DFT results

r²SCAN gives NiTi₂NbN₅ in P2₁ a volume of 9.9 Å³ per atom. r²SCAN predicts that SrSn₂Se₅ in P1̄ has a volume of 29.8 Å³ per atom.